At the r2SCAN+rVV10 level, a lone Pd adatom on stepped Ru(0001) at the B step (triangular microfacet) (remark: this method missed its lab check on barriers; the slab's magnetism may be an artefact) shows a hopping barrier along the step's foot of 0.497 eV and a Ehrlich-Schwoebel barrier by a hop (descent saddle less terrace saddle) of 0.401 eV.